DFT results

| formula | space group | functional | average volume per atom [A^3/atom] |
|---|---|---|---|
| α-CsReO4 | I41/amd | LDA | 19 |